Calculations on Ag2Tl (Cmcm) with PET-OMAD-S (machine-learned potential) yield a volume of 20 A^3/atom. With r²SCAN, we obtain for In2SnN (P63/mmc) a volume of 20 A^3/atom.